Simulation summary

We ran rev-vdW-DF2 on Ga5Al3Se7S (P3m1) and found that its theoretical band gap Eg is 0.74 eV.

When L12 Rh3Ta (No. 221) is calculated with sX-LDA, the theoretical band gap Eg is 0.00 eV.

When RuW6Ta (No. 123) is calculated with v2-sregTM, the theoretical band gap Eg is 0.00 eV.

When Ag3KRb2Sb2 (No. 166) (-2% (10-10) biaxial strain) is calculated with evGW@r2SCAN, the theoretical band gap Eg is 2.00 eV.

When Mg4SSe2Te (No. 21) (P-4m2 ordering) is calculated with DFT-HSE06, the theoretical band gap Eg is 2.81 eV.

We ran r2SCAN+D3(BJ) on AgC4P3 (Ima2) and found that its theoretical band gap Eg is 0.18 eV.

We ran r2SCAN+rVV10 on PtCaGe2 (No. 166) and found that its theoretical band gap Eg is 0.00 eV.

When C8H10 (No. 61) (-4.5% (100) biaxial strain) is calculated with rVV10, the theoretical band gap Eg is 5.31 eV.